Crystal  Symmetry  System  Theory  Remark  Result
OH-terminated amorphous InGaZnO4 (6.9 OH nm⁻²)  -  reaction O-[C3H9Si]* + MoO2Cl2 → O-MoO2Cl* + [C3H9Si]Cl at a full inhibitor layer of (dimethylamino)trimethylsilane (bound by SiMe3(NMe2) + H* → SiC3H9* + C2H7N; 3.4 per nm²), less one molecule per cell,, lateral cell area: 1.16 nm²  r2SCAN+rVV10  an unconfirmed saddle; one patch of a glass that a learned potential made; other bonds change too; the slab has a lower form  reacting Si-Cl distance at the transition state 2.46 angstrom; reacting Mo-O distance at the transition state 1.99 angstrom; reacting Si-O distance at the transition state 1.86 angstrom; reacting Mo-Cl distance at the transition state 2.54 angstrom
vapor-phase conversion of PtF6 and SiH3 into PtF5 and SiH3F by an abstraction mechanism  -  -  r2SCAN-D4 on a saddle from the learned potential OrbMol-v2  not checked against measurements; DFT didn't confirm this saddle; strong spin-orbit coupling is left out  electronic energy of the doublet transition state relative to the separated reactants -388.0 kJ/mol
an isolated pair of neutral Ne and As atoms  -  lowest electronic state found, relative to the separate atoms  scalar-relativistic PBE0  not checked against measurements  two-body interaction energy at 2.8 Å separation 0.132 eV; two-body interaction energy at 3 Å separation 0.064 eV; two-body interaction energy at 3.25 Å separation 0.023 eV
dried amorphous SiO2 surface with strained, exposed Si and a free OH density of 1.4 nm⁻²  -  surface O atom (bonded to 2 Si, and to B of the adsorbate; 1.4 Å below the adsorbate-free surface's top heavy atom) beside intact adsorbed BF3, coverage = 0.69/nm2  r2SCAN ΔSCF on r2SCAN+rVV10 geometries  its lab check passed, but had no case like this; one small patch, and a learned potential made the glass; the surface is metastable, as it has a lower form; at best metastable, as a reacted form is lower  O 1s core-level binding energy (CLBE, from the surface's pre-adsorption vacuum level, aligned to one measured peak) 538.13 eV; XPS chemical shift of O 1s from the substrate component -0.04 eV; O 1s CLS in the initial-state approximation, relative to the substrate peak 0.27 eV; final-state (screening) contribution to the O 1s binding energy shift from the substrate line -0.31 eV
single Y adatom on a defect-free, free-standing h-BN monolayer  -  relaxed adsorbed position, 72 atoms per periodic cell of the sheet  HSE06+rVV10 on r2SCAN+rVV10 geometries  -  E_HOMO vs. vacuum level on the side with the atom -3.51 eV; energy of the lowest unoccupied state referenced to the atom-side vacuum level -2.07 eV
hexagonal AlCTi2  P6_3/mmc  B interstitial, energetically preferred site, surrounded by 3 Al, B chemical potential set by rhombohedral α-B  r2SCAN  not checked against measurements  E_sol (no ZPE) 0.24 eV
B3 aluminium arsenide  -  Si interstitial  DD-RSH-CAM  a lower state may be missing; a charge may not be stable; this method missed its lab check  E(1−/2−) - E_VBM 2.12 eV; E_CBM - E(1−/2−) 0.11 eV
CH2OH adsorbed on Al-terminated γ-TiAl(110)  -  -  rev-vdW-DF2  -  shortest C-Al distance (adsorbate C, surface Al) 2.05 angstrom; shortest O-Al distance (adsorbate O, surface Al) 1.95 angstrom; internal C-H bond length of the adsorbate 1.10 angstrom; internal C-O bond length of the adsorbate 1.51 angstrom; internal O-H bond length of the adsorbate 0.98 angstrom
third transition state in the aqueous cleavage of the Ge-Si bond of Ge(OH)2F-SiH3 (a cluster model of SiGe) by F⁻  -  3 further explicit waters, etchant at 1 mol/L, associative path; at this point: H transfer  B3LYP-D4/C-PCM  -  Ge–Si distance to the leaving group 4.156 angstrom; magnitude of the unstable-mode frequency 130 cm^-1
(C5H5)Al(CH3CH(CH2)CH3)(a) → Al(CH3CH(CH2)CH3)(a) + C5H5(a) over Al/Co-terminated CoAl(110)  -  -  rev-vdW-DF2  this method puts whole depositions too far uphill; the program warned about an electronic state  reaction energy with each species adsorbed separately 0.15 eV
bare Co(0001)  -  reaction Hf(NMe2)4 → Hf(NMe2)3* + NMe2* (Hf(NMe2)4 = tetrakis(dimethylamido)hafnium) at a full inhibitor layer of butanethiol (bound by BuSH → C4H9S* + ½ H2; 6.1 per nm²), 1.47 nm² cell, gas at 10 Pa  transition-state theory on optB88-vdW//r2SCAN+rVV10  not checked against measurements; a structure isn't fully relaxed; a surface atom is drawn up, over an unknown barrier; an inhibitor lifts off the surface, over an unknown barrier; from a constrained structure, not a true saddle; includes a rearrangement of the surface; the final products' energy is unknown; the inhibitors move aside, over an unknown barrier; with estimated vibrations  log₁₀ of the net reaction rate per surface site (s⁻¹) at 150 °C, side reactions ignored -50.3; log₁₀ of the net reaction rate per surface site (s⁻¹) at 250 °C, side reactions ignored -41.7; log₁₀ of the net reaction rate per surface site (s⁻¹) at 350 °C, side reactions ignored -35.9
GaN  P63mc  interstitial H at the threading edge (a-type) dislocation, Burgers vector 1/3⟨11-20⟩, line along [0001], glide plane (1-100), core structure: 5/7 ring, one defect per 10.4 Å of line  HSE06 on r2SCAN geometries  the same calculation in r2SCAN missed its lab check in Si  dislocation binding energy for a Fermi level 1.6 eV above the valence band maximum, positive if attractive 2.41 eV; dislocation binding energy for a Fermi level 2.8 eV above the valence band maximum, positive if attractive 4.30 eV